According to r2SCAN, a neutral Cu vacancy defect in NbPdCu4 (space group No. 216) (24-atom supercell, referenced to the pure elements) has a formation energy E_f of 0.89 eV. At the r2SCAN+rVV10 level, NiB2SiO6 (space group R-3) shows a largest single-site spin moment (m_max) of 1.725 μB. At the PET-OMat-S (machine-learned potential) level, neutral Rh on the Pt site in Rh5Pt (space group No. 189) (Rh-rich case, periodic cell with 36 atoms) shows a formation energy E_f of 0.24 eV. At the PBEsol level, Ta6WMo5(001) (space group No. 71) (film 6.8 angstroms in thickness) shows a work function Φ of 4.73 eV. According to LDA, Zr on the vanadium site (site 3 of 5) in V9Mo2 (space group No. 12) (11.1% Zr doping) has a N(E) within ~0.4 eV of EF of 1.366 states/eV per atom. At the r2SCAN level, Fe2As2SbP (space group No. 12) shows a P–neighbour distance averaged over the 4 closest atoms of 2.366 Å and a Sb–neighbour distance averaged over the 4 closest atoms of 2.491 Å. According to PET-OMat-S (machine-learned potential), Co2Ni3Si10 (space group No. 71) has an average volume per atom of 13.0 Å3/atom. At the HSE06 level, Cd4ZnSTe4(11-20) (space group No. 160) (film 6.6 angstroms in thickness) shows an average distance from each atom to its closest neighbor of 2.652 Å, a separation of the film's two opposite outermost atomic planes of 5.089 Å and a minimum interatomic distance of 2.471 Å. At the HSE12s level, Fe5O8 (space group No. 12) shows a magnetic moment per atom of 1.38 μB per atom. According to SevenNet-0 (machine-learned potential), Hf6C3N2O(100) (space group No. 12) (film 20.5 angstroms in thickness) has a surface energy γ of 1.58 J/m². At the rev-vdW-DF2 level, Ga on the B site in Mo5B2P (space group No. 69) (substituted fraction x = 1/8) (remark: doubtful: it includes the strain energy of another functional's geometry) shows a ΔE_sub of 2.32 eV. At the PBEsol level, Sr3Pd4Bi2Sb2 (space group P-3m1) shows a heat of formation of -0.70 eV atom⁻¹. At the r2SCAN level, MgMnBi2S4Br2(010) (space group No. 12) (film 7.8 angstroms in thickness) (remark: not the ground state) shows an E_vac − E_VBM of 5.64 eV. At the HISS level, Ta3Mo (space group No. 2) shows a N(E) within ~0.4 eV of EF of 0.804 states/eV per atom. According to LDA, a neutral Al vacancy defect (site 3 of 4) in Sc3InAl4N8 (space group No. 6) (48-atom supercell) has a net spin magnetization integrated over the cell of 3 μB and a largest single-site spin moment (m_max) of 0.689 μB. At the r2SCAN level, AgCo4MnSe8 (space group No. 216) shows a magnetic moment per atom of 0.29 μB per atom. At the PBEsol level, Ag2SnSe2Te(010) (space group No. 36) (film 7.5 angstroms in thickness) shows a surface energy γ of 0.14 J/m². According to r2SCAN, BaCaSb (space group No. 129) has a N(E) within ~0.2 eV of EF of 1.540 states/eV per atom. According to PBEsol, Rb2SnZn2Te4(010) (space group No. 12) (film 8.9 angstroms in thickness) has a conduction band minimum below the vacuum level of 2.96 eV. According to vdW-DF, Fe on the Ni site in MoNiAl10 (space group No. 148) (substituted fraction x = 1/4) (remark: doubtful: it includes the strain energy of another functional's geometry) has a ΔE_sub of -0.12 eV. According to r2SCAN+SOC, a (11-20)-oriented slab of Y2C (thickness ≈ 7 Å, Lu substituted for the outermost Y) has a calculated band gap of 0.00 eV. At the mBEEF level, Ca8Ir8SO27 (space group C2) shows a N(E) within ~0.4 eV of EF of 0.695 states/eV per atom. At the HSE06 level, As on the Sb site (next to 3 Ca, 1 Hf and 2 Zr) in Ca2HfZrSb4 (space group No. 10) (substituted fraction x = 1/16) shows a N(E) within ~0.4 eV of EF of 0.163 states/eV per atom. According to PBEsol+DMFT, VS2N3Br2 (space group No. 2) has a maximum dynamically screened moment of a d shell in the paramagnetic state of 0.068 μB and a maximum short-time (τ = 0) d-shell moment of 1.608 μB.